Computed values

Q: What does harmonic transition-state theory on optB88-vdW//rev-vdW-DF2 give for the reaction cyclo[C(CH2CH3)CH2CH2CH2CH2]* → cyclo[C(CH2CH3)CH2CH2CH2CH]* + H* on Ru(10-11) (remark: the same calculation in rev-vdW-DF2 missed its lab check on barriers)?
A: The log10 of the forward rate constant in s⁻¹ at 200 °C is 12.9, the log10 of the forward rate constant in s⁻¹ at 300 °C is 12.9, the log10 of the forward rate constant in s⁻¹ at 400 °C is 12.9 and the log10 of the reverse rate coefficient in s⁻¹ per surface site at 300 °C, for unit coverages of the reacting species is 6.2.

Q: What does harmonic transition-state theory on r²SCAN+rVV10//rev-vdW-DF2 give for CHC* → C2* + H* on the Mo/N-terminated β-Mo2N(001) surface (remark: the same calculation in rev-vdW-DF2 missed its lab check on barriers)?
A: The log10 of the forward rate constant in s⁻¹ at 200 °C is 3.1, the log10 of the forward rate constant in s⁻¹ at 300 °C is 4.8, the log10 of the forward rate constant in s⁻¹ at 400 °C is 6.0 and the log10 of the reverse rate coefficient in s⁻¹ per surface site at 300 °C, for unit coverages of the reacting species is 4.4.

Task: estimate the harmonic transition-state theory on rev-vdW-DF2 result for the reaction Mo(C6H6)2* → Mo(C6H6)* + C6H6* on Mo(321) (remark: this method missed its lab check on barriers; DFT didn't follow the whole path).
Answer: log10 of the forward rate constant in s⁻¹ at 200 °C 10.7, log10 of the forward rate constant in s⁻¹ at 300 °C 10.9, log10 of the forward rate constant in s⁻¹ at 400 °C 11.1, log10 of the reverse rate coefficient in s⁻¹ per surface site at 300 °C, for unit coverages of the reacting species 0.6 and log10 γ at 300 °C, γ = reaction probability per gas-surface collision 0.0

Q: What does harmonic transition-state theory on optB88-vdW//rev-vdW-DF2 give for the reaction cyclo[CCH2CH2CHCHCH2CH2CH]* → cyclo[CCH2CH2CCHCH2CH2CH]* + H* on Ir(211) (remark: the same calculation in rev-vdW-DF2 missed its lab check on barriers)?
A: The log10 of the forward rate constant in s⁻¹ at 200 °C is 10.6, the log10 of the forward rate constant in s⁻¹ at 300 °C is 11.0, the log10 of the forward rate constant in s⁻¹ at 400 °C is 11.3 and the log10 of the reverse rate coefficient in s⁻¹ per surface site at 300 °C, for unit coverages of the reacting species is 7.3.

Task: estimate the harmonic transition-state theory on rev-vdW-DF2 result for the loss of a single Cl ligand (Al(acac)Cl2* → Al(acac)Cl* + Cl*) on NiAl(110) with mixed Al/Ni termination (acac: acetylacetonate) (remark: this method missed its lab check on barriers).
Answer: log10 of the forward rate constant in s⁻¹ at 200 °C 12.5, log10 of the forward rate constant in s⁻¹ at 300 °C 12.6, log10 of the forward rate constant in s⁻¹ at 400 °C 12.6, log10 of the reverse rate coefficient in s⁻¹ per surface site at 300 °C, for unit coverages of the reacting species 11.1 and log10 γ at 300 °C, γ = reaction probability per gas-surface collision 0.0

Q: What does harmonic transition-state theory on rev-vdW-DF2 give for the elementary step Si3H8* + * → SiH3SiHSiH3* + H* on C54-TiSi2(111) with Si termination (remark: this method missed its lab check on barriers; it probably has a faster way to split)?
A: The log10 of the forward rate constant in s⁻¹ at 200 °C is 12.5, the log10 of the forward rate constant in s⁻¹ at 300 °C is 12.7, the log10 of the forward rate constant in s⁻¹ at 400 °C is 12.9, the log10 of the reverse rate coefficient in s⁻¹ per surface site at 300 °C, for unit coverages of the reacting species is 8.9 and the log10 γ at 300 °C, γ = reaction probability per gas-surface collision is 0.0.

Q: What does harmonic transition-state theory on RPBE//rev-vdW-DF2 give for dissociation of adsorbed SiHN(CH3)2 into SiN(CH3)2* and H* on Si-terminated t-WSi2(112) (tetragonal) (remark: the surface itself rearranges; the barrier may be too low, as DFT didn't follow the whole path)?
A: The log10 of the forward rate constant in s⁻¹ at 200 °C is 7.2, the log10 of the forward rate constant in s⁻¹ at 300 °C is 8.4 and the log10 of the forward rate constant in s⁻¹ at 400 °C is 9.2.

Q: What does harmonic transition-state theory on rev-vdW-DF2 give for CHCCHCC(ads) → CCCHCC(ads) + H(ads) on RhAl(110) with mixed Al/Rh termination (remark: this method missed its lab check on barriers)?
A: The log10 of the forward rate constant in s⁻¹ at 200 °C is 3.5, the log10 of the forward rate constant in s⁻¹ at 300 °C is 5.2, the log10 of the forward rate constant in s⁻¹ at 400 °C is 6.5 and the log10 of the reverse rate coefficient in s⁻¹ per surface site at 300 °C, for unit coverages of the reacting species is 6.4.

Q: What does harmonic transition-state theory on optB88-vdW//rev-vdW-DF2 give for the reaction cyclo[CH(SiI2)CHCHCHCH]* → cyclo[CH(SiI)CHCHCHCH]* + I* on Co/Si-terminated CoSi(100) (remark: the same calculation in rev-vdW-DF2 missed its lab check on barriers; a bond is so stretched that an adsorbate may be little more than its pieces)?
A: The log10 of the forward rate constant in s⁻¹ at 200 °C is 8.6, the log10 of the forward rate constant in s⁻¹ at 300 °C is 9.3 and the log10 of the forward rate constant in s⁻¹ at 400 °C is 9.7.

Task: estimate the harmonic transition-state theory on RPBE//rev-vdW-DF2 result for CCCC_ad → 2 C2_ad on Rh(211).
Answer: log10 of the forward rate constant in s⁻¹ at 200 °C 5.8, log10 of the forward rate constant in s⁻¹ at 300 °C 7.2, log10 of the forward rate constant in s⁻¹ at 400 °C 8.1 and log10 of the reverse rate coefficient in s⁻¹ per surface site at 300 °C, for unit coverages of the reacting species 0.2

Q: What does harmonic transition-state theory on RPBE//rev-vdW-DF2 give for the reaction CHCHCHCHCCH* → CHCHCH* + CHCCH* on Si-terminated PtSi(011) (axes b < a < c)?
A: The log10 of the forward rate constant in s⁻¹ at 200 °C is -3.7, the log10 of the forward rate constant in s⁻¹ at 300 °C is -0.8, the log10 of the forward rate constant in s⁻¹ at 400 °C is 1.3 and the log10 of the reverse rate coefficient in s⁻¹ per surface site at 300 °C, for unit coverages of the reacting species is -0.3.

Q: What does harmonic transition-state theory on optB88-vdW//rev-vdW-DF2 give for the reaction CuCl* → Cu* + Cl* on Al-terminated θ-CuAl2(001) precovered with 6.8 CH3 per nm² (1.46 nm² cell) (remark: the same calculation in rev-vdW-DF2 missed its lab check on clean surfaces' barriers; the surface itself rearranges; the layer rearranges into a higher form than its reference, and a lower one may exist; an adsorbed state may be short-lived; the saddle has no imaginary mode on a rigid slab)?
A: The log10 of the forward rate constant in s⁻¹ at 200 °C is 6.5, the log10 of the forward rate constant in s⁻¹ at 300 °C is 7.4 and the log10 of the forward rate constant in s⁻¹ at 400 °C is 8.1.